DFT-PBEsol gives the (111) face of L12 LaSn$_3$ (No. 221) (film 13.7 angstroms in thickness) (remark: doubtful) a near-Fermi-level density of states (DOS, window half-width ≈ 0.2 eV) of 0.539 states/eV per atom.
DFT-PBE gives ordered InSb$_{0.25}$As$_{0.75}$ (No. 215) a calculated energy gap between occupied and unoccupied states of 0.000 eV.